DFT results

| crystal | symmetry | theory | formation energy [eV/atom] |
|---|---|---|---|
| NaBiTeSe | R3m | r2SCAN | -0.75 |
| Ti₇O₉N₂ | C2/m | r2SCAN | -2.89 |
| InSi₂P | Pmn2₁ | r2SCAN+rVV10 | -0.12 |
| Be₃ScO₃F₃ | R3 | r2SCAN | -3.35 |
| Dy₂Ni₉Ga₈ | R3̄m | r2SCAN | -0.53 |
| Zn11SiSb9As | P1 | r2SCAN | -0.04 |
| keutschite (AgCu₂AsS₄) | - | HSE06 | -0.26 |
| Lu₂Ir₅InB₂ | Cmmm | r2SCAN | -0.66 |
| Ag₂BeTe₂ | Fdd2 | r2SCAN+rVV10 | -0.15 |
| HfGeSi | Cmcm | r2SCAN | -0.51 |
| TlInSe₂ | R3̄m | r2SCAN+rVV10 | -0.65 |
| LaCI | C2/m | r2SCAN | -1.10 |